First-principles data

monoclinic Ga1 Li1 S8 Se2 Zn8 (#4) was studied in r2SCAN+rVV10, where its ρ_calc equals 4.21 g/cm³, its ΔE vs. competing phases equals 14 meV/atom and its cohesive energy per atom equals 3.38 eV/atom.